Calculated properties

Cs2Ni3Se4 (No. 69)
functional: r2SCAN+rVV10
formation energy: -0.78 eV per atom

AcAlO3 (No. 221)
functional: r2SCAN
formation energy: -3.60 eV per atom